Calculated properties

Within MACE-MPA-0 (machine-learned potential), an aluminum-on-germanium substitution (next to 2 Ge and 2 Si) in Ge$_3$Si$_7$Sn$_2$ (space group Cm, no. 8) (1 in 9) is found to have a ΔE$_{sub}$ of 0.1 eV.
Se substituting for Ge in β-Ge3N4 (space group P63/m) (1 in 18) was studied in r2SCAN+rVV10, where its ΔE$_{sub}$ equals 5.6 eV.
A Pb substitutional on Mo in Zr6MoAg (space group C2/m) (1-in-4 replacement) was studied in PBEsol, where its ΔE$_{sub}$ equals -0.5 eV.
Within rVV10, a molybdenum-on-tungsten substitution (next to 5 S and 1 Te) in S$_4$Te$_2$W$_3$ (space group Cm, no. 8) (1 in 9) is found to have a ΔE$_{sub}$ of -0.3 eV.
A titanium-on-niobium substitution in Al$_3$Nb$_2$Pd (space group P6$_3$/mmc, no. 194) (1 in 12) was studied in r2SCAN, where its ΔE$_{sub}$ equals 0.2 eV.
Within r2SCAN, a lithium-on-zinc substitution in Ag$_2$I$_4$Zn (space group Pmn2$_1$, no. 31) (1 in 4) is found to have a ΔE$_{sub}$ of -0.2 eV.
Within PBEsol, a barium-on-potassium substitution (8-fold site) in K$_2$P$_3$ (space group Fddd, no. 70) (1 in 16) is found to have a ΔE$_{sub}$ of -0.6 eV.
An indium-on-yttrium substitution in tetragonal NbO$_4$Y (1 in 8) was studied in r2SCAN, where its ΔE$_{sub}$ equals 6.3 eV.